First-principles data

| Compound | Case | Functional | Remark | Result |
|---|---|---|---|---|
| aminated monoclinic HfO2(001) slab with 3.8 NH2 and 3.8 OH per nm², both in bridge sites | O atom (bonded to 2 O) of intact adsorbed O3, coverage 0.95 per nm² | HSE06 ΔSCF on r²SCAN+rVV10 geometries | not checked against measurements; the surface is metastable, as it has a lower form; at best metastable, as a reacted form is lower; a bond of the surface opens; less sure, as electrons probably drifted into a level that the hole pulls down | core-level O 1s binding-energy shift relative to O bonded to 2 O in gaseous O3 -8.68 eV |
| amorphous SiO2 with 1.4 free OH per nm² | etch step (*O)3Si(OH) + HF(g) + H2O(g) → (*O)3SiF + H2O(g) + H2O(g) (HF replacing OH, with H2O as the proton's relay), at the Si that starts bonded to O at 1.62, O at 1.63, O at 1.65 and O at 1.66 Å, whose 1.62 Å bond breaks, 1.45 nm² cell | r²SCAN+rVV10 | one patch of a glass that a learned potential made; one site of one small amorphous model; the surface is metastable, as it has a lower form | ZPE correction to E_a (adsorbed state → TS) -0.01 eV; zero-point correction to the barrier measured from the separated reactants 0.19 eV; change in zero-point energy on co-adsorption of the two molecules before they react 0.20 eV; ΔZPE of reaction (isolated reactants to isolated products) 0.02 eV |